Simulation summary

Calculations on orthorhombic Ba4SrCdN2Bi2 [Cmmm] with r2SCAN yield a volume of 30.9 Å³ per atom. Calculations on TaSi5CGe5 [P3m1] with LDA yield a calculated band gap of 0.00 eV.